{"compound": "KTiBr4", "space_group": "P-1", "method": "r2SCAN+U+rVV10", "calculated E_g^dir [eV]": 2.04}
{"compound": "EuRuRhGe2", "space_group": "I-4m2", "method": "DFT-r2SCAN", "bare plasma frequency ω_pl [eV]": 3.53, "RMS Fermi velocity [×10⁵ m/s]": 3.79, "ρλ [×10⁻¹⁶ Ω m²]": 16.7, "ħω_p,min [eV]": 3.12, "maximum plasma energy ħω_p [eV]": 4.23, "best-axis ρλ [×10⁻¹⁶ Ω m²]": 12.3}
{"compound": "K2TiTeS2", "space_group": "Cmcm", "method": "r2SCAN+rVV10", "number of electrons in occupied 3p states per K atom": 6.0, "centre of gravity of the occupied K 3p states with respect to the top of the valence band [eV]": -13.82, "number of electrons in occupied 3d states per Ti atom": 2.7, "centre of gravity of the occupied Ti 3d states with respect to the top of the valence band [eV]": -2.55, "number of electrons in occupied 5s states per Te atom": 1.8, "centre of gravity of the occupied Te 5s states with respect to the top of the valence band [eV]": -9.91}
{"compound": "C12H4Cl8CrN2", "space_group": "C2/c", "method": "r2SCAN+rVV10", "m_e* at 2° from c [mₑ]": 2.8, "electron effective mass along b [mₑ]": 16, "electron effective mass m* along a direction tilted 2° from the reciprocal axis a* [mₑ]": 16}
{"compound": "MnTa3(PO4)6", "space_group": "P1", "method": "r2SCAN+U", "shear modulus G [GPa]": 26.9, "Young's modulus [GPa]": 70.6, "Poisson's ratio ν": 0.31, "ρ [g/cm3]": 4.07, "K [GPa]": 61.1, "A^U": 6.7}
{"compound": "HfAgAuIn", "space_group": "F-43m", "method": "DFT-r2SCAN", "volume-normalised absorption cross-section of a small spherical particle in water over 400–700 nm [μm²/μm³]": 14, "volume-normalised absorption cross-section of a small spherical particle in water over 700–1350 nm [μm²/μm³]": 5.8}
{"compound": "CaLaNi2In4", "space_group": "Amm2", "method": "DFT-r2SCAN", "shear modulus G [GPa]": 30.9, "Young's modulus [GPa]": 80.6, "Poisson's ratio ν": 0.30, "ρ [g/cm3]": 7.14, "K [GPa]": 64.5, "A^U": 1.1}
{"compound": "Fe3NiN", "space_group": "Pm-3m", "method": "DFT-r2SCAN", "mean atomic volume [A^3/atom]": 11}
{"compound": "BaLa4Si3O13", "space_group": "P63", "method": "DFT-r2SCAN", "effective hole mass parallel to the ab plane [mₑ]": 22, "hole eff. mass (c direction) [mₑ]": 1.1}
{"compound": "SrPdSn2Si", "space_group": "I4mm", "method": "DFT-r2SCAN", "average Sr Bader charge [e]": 1.41, "average Pd Bader charge [e]": -1.01, "average Sn Bader charge [e]": 0.02, "average Si Bader charge [e]": -0.43}
{"compound": "Rb2CoPdO4", "space_group": "Amm2", "method": "r2SCAN+U", "electron effective mass along a [mₑ]": 34}
{"compound": "BaNiAs", "space_group": "Pnma", "method": "r2SCAN+rVV10", "real permittivity ε′ at 633 nm": 3.0, "imaginary relative permittivity (2nk) at 633 nm": 11}
{"compound": "K2Rh2GeO6", "space_group": "C2/m", "method": "DFT-r2SCAN", "number of electrons in occupied 3p states per K atom": 5.9, "centre of gravity of the occupied K 3p states with respect to the top of the valence band [eV]": -13.56, "number of electrons in occupied 4d states per Rh atom": 7.3, "centre of gravity of the occupied Rh 4d states with respect to the top of the valence band [eV]": -2.01, "number of electrons in occupied 4s states per Ge atom": 0.7, "centre of gravity of the occupied Ge 4s states with respect to the top of the valence band [eV]": -7.81}
{"compound": "AgMoAsO6", "space_group": "P-31c", "method": "r2SCAN shifted to the HSE06 gap", "calculated E_onset − E_g [eV]": 0.27, "direct absorption edge (α = 10 μm⁻¹) [eV]": 2.34, "direct optical absorption coefficient α at λ = 589 nm [per μm]": 7.4, "ideal solar conversion efficiency of a 0.5 micron thick PV cell without phonon-assisted absorption [%]": 22.4}
{"compound": "Ca2MgPt7P3", "space_group": "I-4m2", "method": "DFT-r2SCAN", "interband imaginary permittivity ε″ at 0.5 eV": 30, "interband imaginary permittivity ε″ at 0.75 eV": 24, "interband imaginary permittivity ε″ at 1 eV": 40, "interband imaginary permittivity ε″ at 1.25 eV": 50, "interband imaginary permittivity ε″ at 1.5 eV": 40, "interband imaginary permittivity ε″ at 2 eV": 20}
{"compound": "K2NaCrCl6", "space_group": "Fm-3m", "method": "r2SCAN+U+rVV10", "CBM effective mass [mₑ]": 1.70}
{"compound": "MgZr2", "space_group": "Cmcm", "method": "DFT-r2SCAN", "interband imaginary permittivity ε″ at 3 eV": 16, "interband imaginary permittivity ε″ at 5 eV": 5.4}
{"compound": "La6Y5Sc", "space_group": "Immm", "method": "DFT-r2SCAN", "average atomic basin volume of lanthanum from Bader analysis [Å^3]": 35.7, "average atomic basin volume of yttrium from Bader analysis [Å^3]": 33.5, "average atomic basin volume of scandium from Bader analysis [Å^3]": 32.3}
{"compound": "C9H12N2O3S", "space_group": "P-1", "method": "r2SCAN+rVV10 shifted to the HSE06 gap", "direct absorption edge (α = 1 μm⁻¹) [eV]": 3.85, "calculated E_onset − E_g [eV]": 0.04, "direct absorption edge (α = 10 μm⁻¹) [eV]": 4.04, "direct optical absorption coefficient α at λ = 589 nm [per μm]": 0.00, "ideal solar conversion efficiency of a 0.5 micron thick PV cell without phonon-assisted absorption [%]": 0.2}
{"compound": "YZnGa2Al", "space_group": "I-4m2", "method": "DFT-r2SCAN", "elastic constant C11 [GPa]": 146, "elastic constant C12 [GPa]": 48.3, "elastic constant C13 [GPa]": 59.3, "elastic constant C33 [GPa]": 145, "elastic constant C44 [GPa]": 30.1, "elastic constant C66 [GPa]": 48.0}
{"compound": "C9H12N4O", "space_group": "P-1", "method": "r2SCAN+rVV10", "CBM effective mass [mₑ]": 2.80}
{"compound": "Sc2TiIr3", "space_group": "Cmmm", "method": "DFT-r2SCAN", "R at λ = 450 nm [%]": 44, "R at λ = 550 nm [%]": 46, "R at λ = 633 nm [%]": 52, "R at λ = 650 nm [%]": 53}
{"compound": "NaAu2", "space_group": "Fd-3m", "method": "DFT-r2SCAN", "shear modulus G [GPa]": 30.9, "Young's modulus [GPa]": 82.5, "Poisson's ratio ν": 0.34, "ρ [g/cm3]": 11.5, "K [GPa]": 83.9, "A^U": 0.48}
{"compound": "MgNb3O8", "space_group": "Cm", "method": "r2SCAN shifted to the HSE06 gap", "calculated E_onset − E_g [eV]": 0.10, "direct absorption edge (α = 10 μm⁻¹) [eV]": 0.81, "ideal solar conversion efficiency of a 0.5 micron thick PV cell without phonon-assisted absorption [%]": 21.1}